ordered Ba0.5Sr0.5TiO3 [Fm-3m], under uniaxial strain of +3% in the [111] direction, other dimensions fixed / DFT-PBEsol / lowest ω_opt(Γ) (< 0 if imaginary): -205.3 cm⁻¹